1. CsNbMoO$_{6}$ (space group Ima2): r2SCAN V/N 16 Å³ per atom
2. ThSiS (space group I4/mmm): r2SCAN V/N 22 Å³ per atom